Computed values

Task: estimate the r²SCAN result for cubic Ir (space group Fm-3m, cubic) (remark: not checked against measurements).
Answer: bulk Sharvin conductance per unit area in the [100] direction at 300 K 2.02 ×10¹⁵ S/m²